We ran r2SCAN+rVV10 on TaNiAs [Pnma] and found that its volume is 13.9 Å^3/atom.

We ran Boltzmann equation in r2SCAN on LuFe2ScO6 [P3] (remark: without scattering by spins) and found that its ratio of κL in the most conductive direction to that in the least conductive at room temperature (Boltzmann transport, r²SCAN) is 1.03, its lowest directional κL at room temperature (r2SCAN, phonon BTE) is 6.72 W/(m K) and its direction-averaged lattice contribution to the thermal conductivity at room temperature from Boltzmann transport theory at the r2SCAN level is 6.79 W/(m K).

We ran a sum over the Fermi surface (r2SCAN on r2SCAN+D4's structure, without spin-orbit coupling) on Sb₁₀Te₃ [R-3m] and found that its √⟨v_F²⟩ is 5.61 10⁵ m/s, its resistivity–mean free path product is 190.0 10⁻¹⁶ Ω m², its best-axis ρλ product is 154.7 10⁻¹⁶ Ω m², its resistivity × electron MFP, worst axis is 348.7 10⁻¹⁶ Ω m² and its transport spin polarisation Pt (negative for minority spin) is 0.00 %.

We ran DFT-r2SCAN on the (010) surface of Al5Sb3Te3 [Cm] and found that its VBM depth below vacuum is 5.34 eV.

When GdPb [P4/mmm] is calculated with DFT-r2SCAN, the volume is 28.4 Å^3/atom.

We ran DFT-r2SCAN on MgHgSe₂ [Pmn2₁] and found that its mass density is 5.71 g/cm3, its ΔE vs. competing phases is 16 meV/atom and its cohesive energy per atom is 2.66 eV/atom.

When the (001) surface of Mn2Fe3Al4 [I4/mmm] is calculated with DFT-r2SCAN, the surface energy γ is 2.46 J/m^2.

When YCrO₄F [P2₁/c] is calculated with r2SCAN+U, the modulus of elasticity in shear is 39 GPa and the Young's modulus is 101 GPa.